Calculated properties

compound, case, theory, remark, result
bare non-crystalline InGaZnO4, "surface Ga atom (bonded to 3 O, and to Cl of the adsorbate; 1.1 Å below the adsorbate-free surface's top heavy atom) beside reacted Si2Cl6 (split into Cl5Si2 (on O and Zn) and Cl (on Ga)), θ = 0.86 nm⁻²", HSE06 ΔSCF on r²SCAN+rVV10 geometries, "its lab check passed, but had no case like this; one small patch, and a learned potential made the glass; its calibration, in a metal, may not carry over; other products may be lower", "core-level Ga 2p3/2 binding energy (from the vacuum level of the adsorbate-free surface, calibrated to one measured line) 1123.86 eV"
amorphous SiO2 surface with an OH density of 4.1 nm⁻², "reaction WF6 → WF5* + F* at a full inhibitor layer of acetic acid (bound by AcOH + OH* → C2H3O2* + H2O; 3.4 per nm²), A = 1.45 nm², P = 10 Pa", transition-state theory on r²SCAN+rVV10, not checked against measurements; one patch of a glass that a learned potential made; the slab has a lower form; with estimated vibrations, log10 of the prefactor of the reaction from the adsorbed state in s⁻¹ (400 °C) 10.6; log10 of the rate constant of the reaction from the adsorbed state in s⁻¹ (400 °C) 3.4